Crystal & Symmetry & Case & Functional & Remark & Result \\
\hline
aqueous [Co(C6H5N3)(H2O)5]³⁺ & - & octahedral, singlet, ligand bound by 1 ring N, protonated at ring N; ligand, in any protonation state: benzotriazole & B3LYP-D4/C-PCM with no outer waters & - & O-H bond length of the most positive H 0.976 Å; zero-point energy 631.3 kJ/mol; coordination number of Co 6 \\
Ni-doped polar orthorhombic ZrO$_{2}$ (Pca2₁) with Ni on 6.25% of cation sites and charge-compensating vacancies on 3.12% of O sites & - & at zero stress, one Zr$_{30}$Ni$_{2}$O$_{62}$ SQS realization, spatially uniform switching, roles of polar and spacer layers exchanged & r2SCAN+rVV10 & this method missed its lab check; real films switch at far lower fields & intrinsic coercive field from the path's steepest slope (forward) 5.9 MV/cm; intrinsic coercive field from the path's steepest slope (backward) 3.8 MV/cm \\
surface reaction SiF$_{2}$I* → SiF$_{2}$* + I* on the Si-terminated PtSi(011) surface (axes b < a < c) & - & - & optB88-vdW//rev-vdW-DF2 & not checked against measurements & reaction energy (each species adsorbed separately) -0.40 eV \\
elemental silicon & Fd-3m, #227 & N interstitial at the 30° Shockley partial dislocation, Burgers vector 1/6⟨112⟩, line along ⟨110⟩, glide plane (111), core structure: glide set, with its core atoms paired along the line, one defect per 15.4 Å of line & dielectric-dependent r2SCAN hybrid on r2SCAN geometries & the same calculation in r2SCAN missed its lab check & binding energy to the dislocation (positive if they attract, charge 0) 1.26 eV \\
Al & Fm-3m & randomly placed Si atoms on Al sites, 12.0 per 100 lattice sites & DFT-PBEsol & - & density of states at the Fermi level 0.41 states/(eV atom) \\
a-InGaZnO (In:Ga:Zn = 3:1:2) & - & In atom (bonded to 6 O; 3.58 Å from the defect) at an O vacancy holding one H (charge +1; as H on metal; the missing O was bonded to 3 In and 1 Zn; nearest metals Zn at 2.0 Å, In at 2.2 Å, In at 2.5 Å, In at 2.5 Å and In at 3.6 Å) & DFT-r2SCAN & such values missed their lab check, which had only other elements; a learned potential made the glass & quadrupole coupling C_Q of ¹¹⁵In 184 MHz; field-gradient asymmetry η 0.44 \\
InGaZnO$_{4}$ in the amorphous phase & - & O atom (bonded to 1 Ga and 3 Zn at 1.86 to 2.03 Å), defect-free quenched configuration #7 & LAK on r2SCAN geometries & such values missed their lab check; a learned potential made the glass & quadrupole coupling C_Q of ¹⁷O -2.67 MHz \\
ruthenium monoaluminide & Pm-3m, #221 & argon trapped by the ruthenium vacancy & RPBE on rescaled r2SCAN geometries & not checked against measurements; the small cell strains the interstitial, raising its energy & log10 of the vacancies per host atom needed to trap half of the Ar (100 °C) -77.3; log10 of the vacancies per host atom needed to trap half of the Ar (400 °C) -42.8; log10 of the vacancies per host atom needed to trap half of the Ar (800 °C) -26.8 \\
initially adsorbate-free β-Ga$_{2}$O$_{3}$(010) surface in a rearranged configuration, at an adsorbed HCl loading of 10.2/nm² & - & removal of one surface atom as H2O(g), 1.37 nm² slab cell & RPBE//r2SCAN+rVV10 & not checked against measurements; a rebuilt layer, which a real surface needn't reach; an upper bound & removal energy (at the easiest site found, with any ligands taken from the surface) -0.16 eV \\
(0001)-oriented β-Si$_{3}$N$_{4}$ with 6.0 NH$_{2}$ and 6.0 NH surface species per nm² & - & band of the Si-N stretch of NH2 bonded to Si (mixed with the motion of the slab's own bonds; 2 modes per cell) at the reacting site before the step N-H* + SiMe3(NMe2) → N-SiMe2(NMe2)* + CH4, 1.5 nm² per periodic cell & rev-vdW-DF2 & - & mean length of the stretching bonds 1.741 Å \\
tungsten silicide & I4/mmm, #139 & freestanding NW (wire axis ∥ [110], D = 1.26 nm), 42-atom W$_{14}$Si$_{28}$ repeat unit & DFT-r2SCAN & not checked against measurements; magnetic here, unlike the bulk, perhaps spuriously & excess energy over the bulk crystal (0 K) 0.682 eV/atom; excess energy per nominal surface area (0 K) 2.56 J/m² \\
the gas-phase dissociative ionization e⁻ + Ge(OMe)3 → Ge(OMe)2 + OCH3⁺ (rearranged) + 2 e⁻ & - & - & CCSD(T)//ωB97X-D3(BJ) & not checked against measurements & thermochemical threshold energy at 0 K 8.69 eV \\